DFT results

## amorphous Si3N4 film surface with NH2 and NH site densities of 4.3 and 4.3 nm⁻², respectively, bis(ethylcyclopentadienyl)ruthenium adsorbed on a full inhibitor layer of butylamine (bound by BuNH2 → C4H11N*; 1.7 per nm²), 1.16 nm² cell, gas at 10 Pa
transition-state theory on HSE06-D3(BJ)//r2SCAN+rVV10 results
remark: not checked against measurements; one patch of a glass that a learned potential made; the reference layer relaxed to a lower form; the slab has a lower form; with estimated vibrations
log10 of the equilibrium fractional coverage by the intact molecule, ignoring reactions (250 °C): -4.5

## monoclinic HfO2 (P21/c), F on O's site next to interstitial H, on the O site with 3 Hf neighbours at a mean 2.08 Å, net spin 0 μB at charge 0 and 1 μB at charge -1
DD-r2SCAN results
remark: one charge is never the lowest (negative U); such values missed their lab check
vertical photoionization energy (electron release from charge -1): 1.53 eV